First-principles data

NV⁻ in 3C-SiC with cap Ge+Ge+Ge at (−2, −2, 0)% strain | VASP (PBE, k-mesh) | ZPL position 0.9839 eV | radiative decay time 104 ns | Stark dipole moment along z 1.85 D
hexagonal boron nitride with substitutional carbon at sites B(-1,0), B(1,1), N(-1,-1) and N(0,0) | Our DFT code (HSE06) | ZPL position 3.435 eV | electron–phonon coupling strength (Huang–Rhys factor S) 1.70 | Stark-effect dipole moment change 8.69 D | T_1 energy above the ground state 2.80 eV
OV⁰ defect in cubic SiC at a strain of (−0.7, −0.7, −2)% | Our DFT code (r2SCAN) | ZPL position 1.493 eV | electron–phonon coupling strength (Huang–Rhys factor S) 2.08 | radiative decay time 19.8 ns